Computed values

## Mn4Se3Te, sheet, +1.5% uniaxial strain along a shortest lattice vector
PBEsol results
transverse strain in the plane: -1.238 %

## S4TaW, two-dimensional (2D) nanosheet, uniaxial strain of +4.5% parallel to the shortest primitive vector
PBE results
transverse strain in the plane: -1.230 %